Calculated properties

We ran DFT (r2SCAN) on Ag2HgSnTe3S(0 1 0) (Cm, #8) and found that its adsorption energy of whole CH4 in r2SCAN is -0.12 eV.
We ran DFT (r2SCAN) on the olivine-type Ca$_{2}$GeS$_{4}$(0 1 0) surface and found that its adsorption energy of whole CH4 in r2SCAN is -0.37 eV.
When the D022 TaNi$_{3}$(1 1 2) surface (#139) is calculated with DFT (r2SCAN), the adsorption energy of whole CH4 in r2SCAN is -0.16 eV.
When the B1 zirconium nitride(1 0 0) surface is calculated with DFT (r2SCAN), the adsorption energy of whole CH4 in r2SCAN is -0.15 eV.